Calculated properties

When the aqueous cleavage of the Si-N bond of Si(CH3)(OH)2-NHSiH3 (a cluster model of SiCN) by HF2⁻ with NH4⁺ (3 further explicit waters, etchant at 1 mol/L, its parts already together, associative path) is calculated with ωB97M-V/SMD//B3LYP-D4 (remark: this method missed its lab check; ωB97M-V's Si-N barriers are far below those from measured etch rates), the electronic part (gas phase) of the Gibbs activation barrier at 25 °C is -1.9 kJ/mol, the continuum solvation contribution to the Gibbs energy of activation at 25 °C is -4.4 kJ/mol, the zero-point component ΔE_ZPE of the Gibbs activation energy at 25 °C is 8.7 kJ/mol, the thermal correction to ΔH‡ at 25 °C (ZPE not included) is -3.6 kJ/mol and the entropic component of the activation free energy (−TΔS, 25 °C) is 62.4 kJ/mol.
We ran RPBE//rev-vdW-DF2 on AlH3(N(CH3)3) adsorbed on Al-terminated γ-TiAl(110) precovered with 3.7 N(CH3)2 per nm² (1.37 nm² cell) (remark: the same calculation in rev-vdW-DF2 missed its lab check on clean surfaces; the layer rearranges into a higher form than its reference, and a lower one may exist; an adsorbed state may be short-lived) and found that its energy of adsorption (negative = exothermic) is 0.27 eV and its change in E_ads with respect to the pristine surface (positive = less strongly bound) is 1.30 eV.
We ran r2SCAN+rVV10 on orthorhombic antipolar HfO2 (space group No. 61, Pbca) containing strontium on 6.25% and tantalum on 12.5% of its cation sites (0 GPa, Hf26Ta4Sr2O64 quasirandom supercell, single configuration) and found that its ECN(Ta) is 6.5, its average bond length lav of Ta is 2.043 Å, its ECN(Hf) is 6.7, its average bond length lav of Hf is 2.133 Å, its ECN(Sr) is 6.8 and its average bond length lav of Sr is 2.384 Å.
When a Zn atom (neighbours O at 1.95, 1.98 and 1.99 Å; H at 1.74 Å; nearest metal Zn at 2.75 Å; 1.74 Å from the defect) at an O vacancy holding one H (charge +1; as H on metal; the missing O was bonded to 3 In and 1 Zn; nearest metals Zn at 2.0 Å, In at 2.3 Å, In at 2.4 Å, In at 2.8 Å and In at 2.8 Å) in amorphous In-Ga-Zn oxide (In:Ga:Zn = 5:1:6) is calculated with LAK on r2SCAN geometries (remark: such values missed their lab check; a learned potential made the glass), the ⁶⁷Zn C_Q is -18.2 MHz and the electric field gradient asymmetry parameter is 0.89.
When the etch step CH2F2(g) → CH2F (on 1 S) + F (on 1 Zn) (CH2F2 breaking its C-F bond) on bare zinc-blende ZnS(110) (surface area of 1.22 nm² per cell) is calculated with HSE06-D3(BJ)//r2SCAN+rVV10 (remark: not checked against measurements), the activation energy from the adsorbed state is 1.50 eV, the transition-state energy relative to the separated reactants is 1.15 eV, the barrier height for the reverse reaction is 1.01 eV and the highest overall barrier between any state and a later state on the energy profile is 1.50 eV.
When a niobium–silicon defect pair (NbHf–SiHf) in monoclinic hafnium oxide (P21/c, no. 14) (total magnetic moment 1 μB for q = -2 and 2 μB for q = -3) is calculated with DD-r2SCAN (remark: may be a broken-symmetry spin state; the pair isn't bound at some charges; the host also self-traps holes; such values missed their lab check), the vertical optical emission energy, defect to valence band, charge -3 before capture is 4.71 eV.
When an In atom (bonded to 5 O; 3.61 Å from the defect) at an O vacancy with one H 2.9 Å away (charge -1; as H on metal; the missing O was bonded to 2 In, 1 Ga and 1 Zn; the metals nearest to the vacant site are In at 1.4 Å, Ga at 1.7 Å, In at 2.5 Å, Zn at 2.5 Å and In at 3.6 Å) in amorphous multicomponent oxide with In, Ga and Zn cations in a mole ratio of 3:1:1 is calculated with r²SCAN (remark: not checked against measurements; a learned potential made the glass; metals trap two of the electrons, and in HSE06 such forms are almost never as stable as charge +1; without the cell's charged background, about 0.2 eV higher per unit of positive charge; with the core hole its sign may differ), the initial-state In 1s core-level shift (CLS) from the mean In binding energy in the defect-free film is -0.09 eV and the initial-state chemical shift of the In 1s XPS binding energy from the same atom's defect-free value is 0.00 eV.
We ran LAK on r2SCAN geometries on a Ga atom (bonded to 4 O; 3.05 Å from the defect) at interstitial H (charge -1; as a hydroxyl; nearest metals Ga at 2.4 Å, Ga at 2.5 Å, In at 2.6 Å, Ga at 3.0 Å and Ga at 3.1 Å) in amorphous InGaO_x (In/Ga = 1/5) (remark: such values missed their lab check; a learned potential made the glass; metals trap two of the electrons, and in HSE06 such forms are almost never as stable as charge +1) and found that its C_Q(⁷¹Ga) is -17.5 MHz.
When the band of the Mo-O stretch of O bonded to Mo (one mode per cell) at the reacting site after the step O-MoOCl3* + H2S → O-MoOCl2(SH)* + HCl (earlier: MoOCl4 binds at O-H and loses Cl as HCl) on hydroxylated α-cristobalite SiO2(101) (single silanols, 4.9 OH/nm²) (in-plane cell area of 1.6 nm²) is calculated with r2SCAN+rVV10 (remark: such values missed their lab check in r2SCAN+rVV10; the product may have lower forms), the harmonic normal-mode frequency is 1044 cm^-1 and the harmonic vibrational frequency upon H-to-D isotopic substitution is 1044 cm^-1.
We ran r²SCAN on C trapped at a vacancy of V in V2N (P-31m) (C next to 6 V, host N displaced off the lattice sites) (remark: rough, from a coarse k-mesh) and found that its trace of the relaxation volume tensor is 1.7 Å³.
We ran LAK with a full core hole on r2SCAN geometries on an O atom (neighbours Ga at 1.98 Å (which has 5 O), In at 2.11 Å (5 O), In at 2.20 Å (6 O), In at 2.32 Å (6 O)) in amorphous multicomponent oxide with In, Ga and Zn cations in a mole ratio of 2:1:1 (undefected host, quenched structure no. 8, broadening width 1 eV, energies corrected to reproduce the experimental peak in ZnO) (remark: such values missed their lab check; a learned potential made the glass) and found that its E_onset (O K-edge, σ = 0.25 Mb) is 531.84 eV, its O K-edge absorption centroid position in the 528–548 eV window is 538.59 eV, its O K-edge XANES peak energy (peak 1 of 2) is 533.3 eV and its E_peak (O K-edge XAS, 2nd of 2 peaks) is 539.3 eV.
When the reaction SiHCl3* → SiHCl2* + Cl* on Co/Si-terminated CoSi(100) precovered with 8.5 Cl per nm² (in-plane cell area 1.17 nm²) is calculated with harmonic transition-state theory on RPBE//rev-vdW-DF2 (remark: the surface itself rearranges; the layer rearranges into a higher form than its reference, and a lower one may exist; the saddle has no imaginary mode on a rigid slab), the base-10 logarithm of the per-site reverse rate constant in s⁻¹ at 300 °C and unit coverages is 5.9.
We ran DD-PBE0 on r2SCAN geometries on an La atom inserted into amorphous CaMgSi2O6 (defect charge +1, EF at mid-gap, mean over cells (lowest-energy site in each)) (remark: not checked against measurements; a learned potential made the glass) and found that its solution energy relative to a free lanthanum atom is -6.72 eV.
We ran LAK on r2SCAN geometries on an O atom (bonded to 3 In and 1 Ga; 2.98 Å from the defect) at interstitial H (charge +1; as a hydroxyl; nearest metals In at 2.6 Å, Ga at 2.7 Å, In at 2.7 Å, In at 3.3 Å and In at 3.4 Å) in amorphous multicomponent oxide with In, Ga and Zn cations in a mole ratio of 10:1:1 (remark: such values missed their lab check; a learned potential made the glass; includes a lasting rearrangement of the glass) and found that its ¹⁷O C_Q is -1.58 MHz.
We ran harmonic transition-state theory on optB88-vdW//rev-vdW-DF2 on the decomposition of adsorbed SiHCl3 to adsorbed SiCl3 and adsorbed H on silicon-terminated C54 TiSi2(111) with 13.2 preadsorbed fluorine atoms per square nanometer (in-plane cell area 1.36 nm²) (remark: the same calculation in rev-vdW-DF2 missed its lab check on clean surfaces' barriers; the barrier may be too high, as the path starts above the reactants' lowest state; the surface itself rearranges; counts from the reactant's rearranged layer; the top may be too high, as its layer is in a higher form than the reactant's; the search may have missed a lower arrangement of the layer; may include a further rebuilding of the surface; the layer is metastable; may be too fast, as any rise to the separated fragments isn't counted) and found that its log10 γ (reaction probability per gas-phase collision with the surface, no blocking by the layer, 300 °C) is -18.1.
We ran LDA on rescaled PBEsol geometries on an A-step kink (close-packed edge, square microfacet) on (111) terraces of Ir (iridium) (Fm-3m, no. 225) (calculated on vicinal (659) with 8.9 Å wide terraces and a kink–kink distance of 9.5 Å, no reconstruction) (remark: the same calculation in r2SCAN+rVV10 missed its lab check; not converged with the slab's thickness or the k-mesh) and found that its kink formation energy Ek is 303 meV, its estimated mean kink–kink distance for noninteracting thermal kinks at T = 25 °C is 18000 nm, its estimated mean kink–kink distance for noninteracting thermal kinks at T = 200 °C is 230 nm and its estimated mean kink–kink distance for noninteracting thermal kinks at T = 400 °C is 26 nm.
When an O atom (bonded to 2 In and 2 Zn; 3.84 Å from the defect) (the higher in shift of 2 such) at an O vacancy holding two H (charge +2; as one H on metal and a hydroxyl; the missing O was bonded to 3 In; nearest metals In at 1.9 Å, In at 2.3 Å, In at 2.7 Å, Zn at 3.3 Å and Zn at 3.4 Å) in amorphous InZnO_x (In/Zn = 1/1) is calculated with r²SCAN (remark: not checked against measurements; a learned potential made the glass; includes a lasting rearrangement of the glass; without the cell's charged background, about 0.2 eV higher per unit of positive charge; with the core hole its sign may differ), the initial-state O 1s core-level shift (CLS) from the mean O binding energy in the defect-free film is 0.24 eV and the initial-state chemical shift of the O 1s XPS binding energy from the same atom's defect-free value is 0.04 eV.
When heavily doped GaAs (F-43m) with 1.56% substitution of Ga by Ca ([Ca] = 3.4×10²⁰ cm⁻³) (periodic dopants in charge state q = 0, undoped lattice parameters from r2SCAN, w/o SOC) is calculated with r²SCAN (remark: not checked against measurements), the free holes per dopant is 1.
When the reaction H2* + Br* → HBr* + H* on Mo/Si-terminated tetragonal MoSi2(110) is calculated with harmonic transition-state theory on RPBE//rev-vdW-DF2, the log10 of the forward rate coefficient in s⁻¹ per surface site at 200 °C, for unit coverages of the reactants is -1.7, the log10 of the forward rate coefficient in s⁻¹ per surface site at 300 °C, for unit coverages of the reactants is 0.7, the log10 of the forward rate coefficient in s⁻¹ per surface site at 400 °C, for unit coverages of the reactants is 2.5 and the base-10 logarithm of the per-site reverse rate constant in s⁻¹ at 300 °C and unit coverages is 12.0.
We ran r2SCAN+rVV10 on the TiN/Al0.67Sc0.33N/TiN stack in short circuit ((0001)-oriented wurtzite film, Ti-terminated (111) electrodes) (8 cation planes thick, ordered alloy with zigzag chains of the rarer cation, rock-salt TiN strained to fit the film, abrupt single-domain model, polarized from bottom to top, with one added H atom in the layer of cation plane 5 from the bottom, one per 55 Å², neutral cell, planes counted from the interface that the polarization points away from) (remark: not checked against measurements; the electrode is strained by up to 5.6%) and found that its band shift ΔE in cation layer 7 (defective minus pristine, Fermi levels aligned) is -0.37 eV and its band shift ΔE in cation layer 8 (defective minus pristine, Fermi levels aligned) is -0.18 eV.
We ran GGA-PBEsol on Bi diffusing along the Σ11 (113)[1-10] STGB of fcc Rh (remark: the same calculation in r2SCAN missed its lab check) and found that its migration energy of the Bi–vacancy pair on Rh sites along [1-10] is 1.86 eV and its migration energy of the Bi–vacancy pair on Rh sites along [33-2] is 2.62 eV.
When aqueous [VO(C4H4O6)(OH)(H2O)2] (octahedral, singlet, ligand bound by 1 alcohol O and 1 carboxyl O, protonated at alcohol O and carboxyl O; ligand, in any protonation state: L-tartrate) is calculated with ωB97M-V/SMD//B3LYP-D4 with 12 explicit outer waters, the summed IAO partial charge of the outer waters is 0.18 e.
When heavily doped SiGe (F-43m) with 3.12% substitution of Si by V ([V] = 7.3×10²⁰ cm⁻³) (ordered alloy supercell, periodic charge-neutral doping, pristine r2SCAN lattice constants, SOC not included) is calculated with LAK on r2SCAN geometries (remark: not checked against measurements), the spin magnetic moment per dopant atom is 2.66 Bohr magnetons, the magnetisation projected onto the V atom is 2.17 Bohr magnetons and the mag. moment on the atoms bonded to V is -0.12 Bohr magnetons.
When a magnesium-vacancy complex (MgC–VC) in C (carbon) (Fd-3m, no. 227) (charge +1, spin 3/2, about C2h symmetry, nucleus: Mg with 6 C at 2.09 to 2.10 Å, part of the defect, 2.1 Å from the atom with the most spin) is calculated with HSE06 (remark: a state with opposed spins is lower; the ground state is unsure; the isotropic part lacks core polarization), the ²⁵Mg principal hyperfine coupling constant of smallest magnitude is 7.89 MHz, the intermediate-magnitude principal value of the ²⁵Mg hyperfine tensor is 8.25 MHz and the ²⁵Mg principal hyperfine coupling constant of largest magnitude is 13.6 MHz.